Calculated properties

At the GGA-PBEsol level, GaAl₃In₂P₄As₂ in C2 shows a hole mass (harmonic mean over directions) of 0.222 m_e, a shear modulus (Hill average) of 38.54 GPa, a Young's modulus (Hill average) of 98.65 GPa, a highest zone-centre vibration of the computed cell of 408.2 cm⁻¹, an energy of mixing from InAl2P2As and InGa2P2As in the Imm2 structure of 3.678 meV/atom and a Poisson's ratio (Hill average) of 0.280.

According to r²SCAN, the (0001) face of Mn₂MgF₆ in R3̄ (15.2 Å thin film) (remark: doubtful: the cell's symmetry or starting geometry may have kept it from a lower structure) has an electron affinity of 4.13 eV.

At the GGA-PBEsol level, Cu2GeTe3 in Cm shows a density of states within about 0.4 eV of the Fermi level of 0.236 states/eV per atom.

According to HSEsol, a neutral B vacancy (V_B) in RuCaB in P4/nmm (periodic cell with 24 atoms) has a density of states within about 0.4 eV of the Fermi level of 0.521 states/eV per atom.

At the HSE level, the (010) face of PdRb₂O₂ in Cmc2₁ (11.2 Å thin film) shows a computed smallest direct gap of 1.376 eV.

According to r²SCAN, a neutral Rh-on-Sb antisite defect (Rh_Sb) (4-fold site) in Rh₄Sr₂GeSb₃ in P4̄m2 (relative to the pure elements, supercell of 30 atoms) has a formation energy of 1.18 eV.

According to HSE, the (100) surface of Rh5Ge2Si in Pbam (5.4 Å film) (remark: doubtful: it includes the strain energy of another functional's geometry) has a surface energy of 1.86 J/m2.

At the rev-vdW-DF2 level, the (110) face of GaCoRuV in P4mm (8.4 Å thin film) shows a density of states within about 0.2 eV of the Fermi level of 0.579 states/eV per atom and a largest spin moment on one atom of 0.000 μB.

According to BLYP, the (112̄0) face of CaAl2Si2-type Mg₂BaAs₂ (13.4 Å thin film) has an electron affinity of 2.46 eV.

According to HSE12s, a freestanding sheet of CrInS₃ in Cmc2₁ (2L) has an ionization potential of 6.81 eV.

At the HSE12s level, the (001) face of Ni₅Pt₆P in Immm (5.7 Å thin film) (remark: doubtful: it includes the strain energy of another functional's geometry) shows a surface energy of 1.69 J/m2.

According to r²SCAN+SOC, the (110) face of TaHfC₂ in P4/nmm (6.8 Å thin film) has a density of states within about 0.2 eV of the Fermi level of 0.245 states/eV per atom.

At the GGA-PBEsol level, Al₂Ru₃Ti in P4/mmm shows a density of states within about 0.4 eV of the Fermi level of 0.631 states/eV per atom.

At the HSE level, NiPtCoSi₆ in P3m1 shows a density of states within about 0.4 eV of the Fermi level of 0.137 states/eV per atom.

According to GGA-PBEsol, Hf4MnFe3 in P4/mmm has a density of states within about 0.2 eV of the Fermi level of 0.554 states/eV per atom, a spin polarisation near the Fermi level of -24.88 %, a shear modulus (Hill average) of 85.97 GPa, a Young's modulus (Hill average) of 223.2 GPa, an elastic constant C11 of 347.5 GPa and an elastic constant C12 of 107.6 GPa.

According to HLE17, a substitutional Sb impurity at the Hg site (Sb_Hg) in HgCdTe₂ in P3m1 (1 of 9 replaced) has a computed widest gap near the Fermi level of 0.644 eV and a computed gap between filled and empty levels of 0.000 eV.